According to PBEsol+DMFT at 600 K with a fixed double counting, Li5Fe3Co2RuAs6 in Pmm2 (double counting: fixed, bands: pbesol, kelvin: 600) has a magnetic ions' share of the states at the poorer edge of the gap by DMFT, taken as 0 if there is no gap or a wide band sets it of 0.00 %.